Crystal	Symmetry	Method	Result
Sr3LaH9	Pmma	r2SCAN meta-GGA	density 3.57 g cm⁻³; energy relative to competing phases 37 meV atom⁻¹; energy of cohesion 2.97 eV atom⁻¹
HgAuMn	P4/nmm, #129	r2SCAN meta-GGA	density 13.56 g cm⁻³; energy relative to competing phases 117 meV atom⁻¹; energy of cohesion 2.47 eV atom⁻¹; density of states at the Fermi level 0.25 per eV per atom
In2Ni	I4/mcm, #140	r2SCAN meta-GGA	density 8.62 g cm⁻³; energy relative to competing phases 55 meV atom⁻¹; energy of cohesion 3.29 eV atom⁻¹; density of states at the Fermi level 0.45 per eV per atom
Lu2HfSnS6	R3	r2SCAN+rVV10	density 5.94 g cm⁻³; energy relative to competing phases 69 meV atom⁻¹; energy of cohesion 5.53 eV atom⁻¹